Simulation summary

According to GGA-PBEsol, a neutral Cr vacancy in MoCr2Si6 (C222) (36-atom cell, from the pure elements) has a ΔE_f of 2.89 eV. At the GGA-PBEsol level, In5AlN6 (indium aluminum nitride) (P3m1) shows a cell parameter a of 3.460 Å and a c-axis lattice parameter of 16.89 Å. At the DFT-LDA level, TiNb2Mo4 (Cm) shows a D(E) averaged from about 0.4 eV below to about 0.4 eV above E_F of 0.839 states/eV per atom. According to r²SCAN, a scandium dopant on a vanadium site (Sc_V) in a sheet of VF4 (vanadium fluoride) (1/4 substitution) has a total spin moment per cell of 2 μB and a maximum site-projected spin moment of 0.841 μB. According to GGA-PBE, a neutral interstitial fluorine atom (F_i) in Ga5AlP3As3 (Pm) (calculated in a cell of 24 atoms) has a theoretical largest gap near E_F of 1.248 eV and a theoretical gap between the highest occupied and lowest unoccupied levels of 0.000 eV. According to GGA-PBEsol, a (11-20) slab of MgZnO2 (magnesium zinc oxide) (R-3m) (9.0 Å thick film) has a surface energy σ of 1.87 J m⁻². At the PET-OMAD-S (machine-learned potential) level, TaNbC2 (tantalum niobium carbide) (P4/mmm) shows a Voigt–Reuss–Hill shear modulus of 142.4 GPa, a Young's modulus E in the Hill approximation of 367.1 GPa, an elastic modulus C11 of 471.3 GPa, an elastic modulus C12 of 264.6 GPa, an elastic modulus C13 of 132.9 GPa and an elastic modulus C33 of 602.9 GPa. At the GGA-PBEsol level, a (100) slab of Ag-Cu-Al compound Ag2CuAl (I-4m2) (3.8 Å thick film) shows an E_vac − E_F of 4.43 eV. According to DFT-LDA, a 2D slab of MoSSe (Cm) (2 layers thick) has a m_h* (harmonic average over directions) of 1.167 m_0. According to HSE, In2GaPAs2 (11-20) (P3m1) (6.2 Å thick film) has a theoretical band-gap energy of 0.98 eV. According to revPBE+D3(BJ), a (11-20) slab of GaAlP2 (gallium aluminum phosphide) (P3m1) (11.7 Å thick film) has an ionization potential (IP) of 5.53 eV. According to GGA-PBEsol, L11 NiCu (R-3m) has a cell parameter a of 2.472 Å, a c-axis lattice parameter of 12.21 Å, a theoretical density of 9.425 g/cm3, an average nearest-neighbor distance ⟨d_NN⟩ of 2.472 Å and a minimum interatomic distance of 2.472 Å. According to GGA-PBEsol, a neutral nickel antisite on the tin site (Ni_Sn) in Ni-Au-Sn compound Ni2AuSn (Fm-3m) (calculated in a cell of 32 atoms) has a D(E) averaged from about 0.4 eV below to about 0.4 eV above E_F of 0.646 states/eV per atom. At the MACE-MPA-0+D3(BJ) (machine-learned potential) level, AsP (R3m) (remark: doubtful: it relaxed to a cell whose proportions differ from the given one's by over 8%) shows an average volume per atom of 18.9 Å3/atom. At the GGA-PBEsol level, a (10-10) slab of HfZr2N3 (hafnium zirconium nitride) (P-3m1) (5.5 Å thick film) shows an average nearest-neighbor distance ⟨d_NN⟩ of 2.072 Å, a film thickness (nucleus to nucleus) of 4.239 Å and a minimum interatomic distance of 2.032 Å. According to GGA-PBEsol, a (11-20) slab of BiP (bismuth phosphide) (R3m) (12.2 Å thick film) has an average nearest-neighbor distance ⟨d_NN⟩ of 2.678 Å, a film thickness (nucleus to nucleus) of 10.16 Å and a minimum interatomic distance of 2.642 Å. At the GGA-PBEsol level, a (111) slab of Au-Bi compound AuBi2 (about 8 Å thick, with tin in place of the outermost bismuth) (remark: doubtful) shows a D(E) averaged from about 0.2 eV below to about 0.2 eV above E_F of 0.312 states/eV per atom. At the GGA-PBE level, In (I4/mmm) shows a D(E) averaged from about 0.4 eV below to about 0.4 eV above E_F of 0.452 states/eV per atom. At the GGA-PBEsol level, a (010) slab of FeNiB2 (iron nickel boride) (P2_1/m) (4.5 Å thick film) (remark: doubtful) shows an E_vac − E_F of 5.31 eV. According to vdW-DF-cx, cubic Cs2SnBr6 (111) (6.2 Å thick film) (remark: doubtful: it includes the strain energy of another functional's geometry) has a surface energy σ of 0.20 J m⁻². According to GGA-PBE, LuNi2B2C (100) (I4/mmm) (3.4 Å thick film) has a D(E) averaged from about 0.2 eV below to about 0.2 eV above E_F of 0.513 states/eV per atom. At the GGA-PBE level, Li3PSe4 (I-42m) shows a theoretical density of 3.240 g/cm3, an average nearest-neighbor distance ⟨d_NN⟩ of 2.370 Å, a cell parameter a of 5.963 Å, a c-axis lattice parameter of 10.60 Å and a mean nearest-neighbour (NN) separation for selenium of 2.239 Å. At the PBEsol+D3(BJ) level, Cd6Hg2SeSTe6 (R3m) (remark: doubtful: it includes the strain energy of another functional's geometry) shows a mixing energy relative to Cd3HgSeTe3 and Cd3HgSTe3 in the R3m structure of 0.711 meV atom⁻¹. At the GGA-PBEsol level, a 2D slab of PtSe2 (platinum selenide) shows a cell parameter a of 3.700 Å and a thickness t measured between outermost atomic centres of 2.593 Å. At the DFT-LDA level, a (101) slab of CuO (copper oxide) (P4_2/mmc) (7.5 Å thick film) shows a D(E) averaged from about 0.2 eV below to about 0.2 eV above E_F of 0.682 states/eV per atom. According to r²SCAN, a neutral indium interstitial (In_i) in In3Al5P8 (indium aluminum phosphide) (Cm) (32-atom simulation cell, with respect to the elemental phases) (remark: doubtful: it includes the strain energy of another functional's geometry) has a ΔE_f of 5.15 eV. According to r²SCAN+D3(BJ), a (001) slab of Cu-Al compound CuAl4 (~12 Å slab cut parallel to {311} of the cubic parent structure, with Sn occupying the outermost Al sites) (remark: doubtful) has a D(E) averaged from about 0.2 eV below to about 0.2 eV above E_F of 0.270 states/eV per atom. At the PBE+D3(BJ) level, Sn substituting for Bi in demicheleite-(Br) (BiSBr) (Pnma) (1 in 8) shows a substitutional energy of 0.65 eV. At the GGA-PBEsol level, an arsenic dopant on a sulfur site (As_S) in CdS (cadmium sulfide) (Imm2) (+0.75% equibiaxial strain parallel to (110), As doping level 25%) shows a cell parameter a of 4.163 Å, a lattice parameter b of 4.155 Å, a c-axis lattice parameter of 5.877 Å, an average distance from the impurity site to the 4 nearest atoms of 2.581 Å and a per-atom volume change ΔV/V_0 of 1.657 %. At the GGA-PBE level, MnP-type WP (001) (Pnma) (12.5 Å thick film) shows an E_vac − E_F of 4.94 eV. According to vdW-DF2, a carbon dopant on a nitrogen site (C_N) in layered hexagonal AlN (1/24 substitution) has a total spin moment per cell of 1 μB and a maximum site-projected spin moment of 0.387 μB. According to GGA-PBE, alpha-cristobalite SiO2 (P4_12_12) has a theoretical band-gap energy of 5.65 eV. When SiO2 (phase not stated) is measured, the band gap is 9.0 eV (300 K).